DFT results

crystal & system & method & remark & core-level Pd 3d5/2 binding energy (from the Fermi level, calibrated to one measured line) [eV] & core-level Pd 3d5/2 binding-energy shift (relative to the substrate's own line) [eV] \\
\hline
clean (111) surface of palladium & surface Pd atom (bonded to 9 Pd, and to C of the adsorbate; 0.1 Å above the adsorbate-free surface's top heavy atom) beside intact adsorbed hexafluoroacetylacetone (enol), coverage = 0.95/nm2 & PBEsol ΔSCF on r²SCAN+rVV10 geometries & its lab check passed, but had no case like this & 335.60 & 0.51 \\